{"formula": "an O vacancy with added N near the interface of amorphous Al2O3 on bixbyite In2O3(001)", "case": "2.4 Å into the bixbyite In2O3 from interface 1", "xc": "DFT-r2SCAN", "remark": "one site in one model; the defect moves or rebonds away from this site; includes a wider rearrangement of the stack; an unsure charge correction; not checked against measurements", "passivation reaction energy (negative if exothermic) exchanging atoms with N2 molecules (Fermi level at mid-gap of bixbyite In2O3) [eV]": 2.66, "passivation reaction energy (negative if exothermic) from NH3, releasing 3/2 H2 (Fermi level at mid-gap of bixbyite In2O3) [eV]": 3.65}
{"formula": "O vacancy with added N near the interface of nitrided SiO2 on the polar faces of 4H-SiC", "case": "d = 0.9 Å into nitrided a-SiO2, interface 1 (4H-SiC Si face, (0001))", "xc": "DFT-HSE06", "remark": "one site in one model; not checked against measurements", "passivation reaction energy (negative if exothermic) exchanging atoms with N2 molecules (Fermi level at mid-gap of 4H-SiC) [eV]": -0.35, "passivation reaction energy (negative if exothermic) from NH3, releasing 3/2 H2 (Fermi level at mid-gap of 4H-SiC) [eV]": 0.76}